Simulation summary

compound & space group & case & method & remark & surface energy σ [J m-2] \\
\hline
BaS3 (barium trisulfide) & Aea2 & (100) facet, 3.4 Å thick & r2SCAN+SOC & - & 0.33 \\
Zr2CoGa3 & P6_3/mmc & (10-10) facet, 13.5 Å thick & r2SCAN meta-GGA & - & 1.59 \\
Zr2Ge & P-62m & (10-10) facet, 6.4 Å thick & DFT (PBEsol) & - & 2.12 \\
ScZrSi & P4/nmm & (100) facet, 8.0 Å thick & r2SCAN+rVV10 & - & 1.78 \\
TaW4Mo & P-3m1 & (11-20) facet, 11.2 Å thick & r2SCAN meta-GGA & - & 3.37 \\
TaW4Mo5 & P4/mmm & (101) facet, 12.4 Å thick & SG4 & doubtful: it includes the strain energy of another functional's geometry & 3.93 \\
LaNiBN & P4/nmm & (100) surface, 5.6 Å film & r2SCAN meta-GGA & - & 1.69 \\
ZrFeSb & P6_3mc & (10-10) facet, 11.2 Å thick & PET-OMat-S (machine-learned potential) & - & 1.50 \\